DFT results

* a-InGaZnO₄ at a low density of 4.75 g/cm³, O atom (bonded to 2 Ga and 1 Zn; 3.15 Å from the defect) at interstitial H (charge +1; as a hydroxyl; nearest metals Ga at 2.4 Å, In at 2.7 Å, Ga at 3.3 Å, Zn at 3.5 Å and Ga at 3.7 Å): LAK on r2SCAN geometries (remark: such values missed their lab check; a learned potential made the glass) oxygen-17 quadrupolar coupling C_Q 4.40 MHz